DFT results

Within LAK, enargite-type Cu3SbS4 (r2SCAN-relaxed structure, c < b < a) (remark: its Fermi surface is small, so slight doping could change this greatly; it has a gap, or nearly one, in some functional, so may be no metal) is found to have a G/A (ballistic) across (111) of 0.00170 ×10¹⁵ S/m².

delta′-niobium mononitride (r2SCAN-relaxed structure) was studied in DFT-PBEsol, where its G/A (ballistic) across (0001) equals 0.386 ×10¹⁵ S/m², its G/A (ballistic) across (10-10) equals 0.299 ×10¹⁵ S/m², its G/A (ballistic) across (11-20) equals 0.309 ×10¹⁵ S/m² and its G/A (ballistic) across (10-11) equals 0.330 ×10¹⁵ S/m².

Within DFT-HSE06, C15 ZrMo2 (r2SCAN-relaxed structure) is found to have a G/A (ballistic) across (001) of 0.576 ×10¹⁵ S/m², a G/A (ballistic) across (110) of 0.583 ×10¹⁵ S/m² and a G/A (ballistic) across (111) of 0.571 ×10¹⁵ S/m².

Within LAK, YCo2B2 (#139) (remark: not checked against measurements) is found to have a G/A (ballistic) across (001) of 0.664 ×10¹⁵ S/m², a G/A (ballistic) across (100) of 0.443 ×10¹⁵ S/m², a G/A (ballistic) across (110) of 0.490 ×10¹⁵ S/m², a G/A (ballistic) across (101) of 0.489 ×10¹⁵ S/m², a G/A (ballistic) across (111) of 0.496 ×10¹⁵ S/m² and a direction-averaged specific Sharvin conductance of 0.529 ×10¹⁵ S/m².

Within DFT-HSE06, cubic perovskite CsAuCl3 (r2SCAN-relaxed structure) (remark: without dispersion, so weakly bound layers or chains may lie too far apart) is found to have a G/A (ballistic) across (001) of 0.210 ×10¹⁵ S/m², a G/A (ballistic) across (110) of 0.248 ×10¹⁵ S/m² and a G/A (ballistic) across (111) of 0.257 ×10¹⁵ S/m².

LaMg2Pd (#63) (r2SCAN cell and atomic positions, with b > c > a) was studied in DFT-r2SCAN, where its G/A (ballistic) across (001) equals 0.338 ×10¹⁵ S/m², its G/A (ballistic) across (100) equals 0.449 ×10¹⁵ S/m², its G/A (ballistic) across (010) equals 0.216 ×10¹⁵ S/m², its G/A (ballistic) across (110) equals 0.425 ×10¹⁵ S/m², its G/A (ballistic) across (101) equals 0.432 ×10¹⁵ S/m² and its G/A (ballistic) across (011) equals 0.307 ×10¹⁵ S/m².

Within r²SCAN with spin–orbit coupling, Pt5AgP (P4/mmm) (r2SCAN structure) (remark: the lattice has imaginary phonons at 295 K in one or more functionals) is found to have a G/A (ballistic) across (001) of 0.655 ×10¹⁵ S/m², a G/A (ballistic) across (100) of 0.700 ×10¹⁵ S/m², a G/A (ballistic) across (110) of 0.699 ×10¹⁵ S/m², a G/A (ballistic) across (101) of 0.708 ×10¹⁵ S/m² and a G/A (ballistic) across (111) of 0.692 ×10¹⁵ S/m².

BaRhGe3 (#107) (r2SCAN-relaxed structure) was studied in r²SCAN with spin–orbit coupling, where its G/A (ballistic) across (001) equals 0.401 ×10¹⁵ S/m², its G/A (ballistic) across (100) equals 0.341 ×10¹⁵ S/m², its G/A (ballistic) across (110) equals 0.332 ×10¹⁵ S/m², its G/A (ballistic) across (101) equals 0.368 ×10¹⁵ S/m² and its G/A (ballistic) across (111) equals 0.346 ×10¹⁵ S/m².

B2 YTl (r2SCAN-relaxed structure) was studied in DFT-PBEsol, where its G/A (ballistic) across (001) equals 0.388 ×10¹⁵ S/m², its G/A (ballistic) across (110) equals 0.409 ×10¹⁵ S/m² and its G/A (ballistic) across (111) equals 0.404 ×10¹⁵ S/m².

Within DFT-r2SCAN, TiIrSi (Pnma) (r2SCAN structure, axes b < a < c) is found to have a G/A (ballistic) across (111) of 0.424 ×10¹⁵ S/m².

Within DFT-r2SCAN, LaRe2Si2 (Imma) (r2SCAN structure, axes a < b < c) is found to have a G/A (ballistic) across (001) of 0.0983 ×10¹⁵ S/m², a G/A (ballistic) across (100) of 0.289 ×10¹⁵ S/m², a G/A (ballistic) across (010) of 0.253 ×10¹⁵ S/m², a G/A (ballistic) across (110) of 0.275 ×10¹⁵ S/m², a G/A (ballistic) across (101) of 0.287 ×10¹⁵ S/m² and a G/A (ballistic) across (011) of 0.249 ×10¹⁵ S/m².

Within TASK, Li2PdGa (F-43m) (remark: not checked against measurements) is found to have a G/A (ballistic) across (001) of 0.930 ×10¹⁵ S/m², a G/A (ballistic) across (110) of 0.881 ×10¹⁵ S/m², a G/A (ballistic) across (111) of 0.899 ×10¹⁵ S/m² and a direction-averaged specific Sharvin conductance of 0.902 ×10¹⁵ S/m².

Within DFT-PBEsol, LiCaGe2 (Pnma) (r2SCAN structure, axes b < a < c) is found to have a G/A (ballistic) across (111) of 0.323 ×10¹⁵ S/m².

Within DFT-r2SCAN, Pd5AgP (#123) (r2SCAN-relaxed structure) is found to have a G/A (ballistic) across (001) of 0.578 ×10¹⁵ S/m², a G/A (ballistic) across (100) of 0.556 ×10¹⁵ S/m², a G/A (ballistic) across (110) of 0.593 ×10¹⁵ S/m², a G/A (ballistic) across (101) of 0.573 ×10¹⁵ S/m² and a G/A (ballistic) across (111) of 0.584 ×10¹⁵ S/m².

Within DFT-r2SCAN, La2Ir7 (#166) (r2SCAN-relaxed structure) is found to have a G/A (ballistic) across (0001) of 0.377 ×10¹⁵ S/m², a G/A (ballistic) across (10-10) of 0.495 ×10¹⁵ S/m², a G/A (ballistic) across (11-20) of 0.506 ×10¹⁵ S/m² and a G/A (ballistic) across (10-11) of 0.495 ×10¹⁵ S/m².

Within DFT-PBEsol, PtGe2 (Pnnm) (r2SCAN structure, axes c < a < b) is found to have a G/A (ballistic) across (001) of 0.423 ×10¹⁵ S/m², a G/A (ballistic) across (100) of 0.412 ×10¹⁵ S/m², a G/A (ballistic) across (010) of 0.511 ×10¹⁵ S/m², a G/A (ballistic) across (110) of 0.482 ×10¹⁵ S/m², a G/A (ballistic) across (101) of 0.426 ×10¹⁵ S/m² and a G/A (ballistic) across (011) of 0.443 ×10¹⁵ S/m².